amorphous In-Ga-Zn-O (In:Ga:Zn = 1:1:4), In atom (bonded to 5 O; 3.97 Å from the defect) at an O vacancy with one H 3.0 Å away (charge -1; as H on metal; the missing O was bonded to 1 In and 2 Zn; the metals nearest to the vacant site are In at 1.5 Å, Zn at 1.7 Å, Zn at 2.6 Å, Ga at 3.1 Å and Zn at 3.1 Å) by r²SCAN (remark: not checked against measurements; a learned potential made the glass; metals trap two of the electrons, and in HSE06 such forms are almost never as stable as charge +1; without the cell's charged background, about 0.2 eV higher per unit of positive charge; with the core hole its sign may differ) -> initial-state In 1s core-level binding energy shift relative to the In average in the defect-free film 0.11 eV, initial-state In 1s core-level binding energy shift relative to the same atom in the defect-free structure -0.03 eV
Mo3Si (space group Pm-3n, no. 223), Ir diffusing by the vacancy mechanism, Mo-site substitutional–vacancy pair, vacancy also on the Mo site by r²SCAN -> Bader charge on Ir at the saddle point -1.20 e, μ(Ir) at the transition state 0 Bohr magnetons, relaxation volume at the saddle point -3.0 Å3, shortest Ir-Si interatomic distance at the saddle point 2.47 Å, shortest Ir-Mo interatomic distance at the saddle point 2.58 Å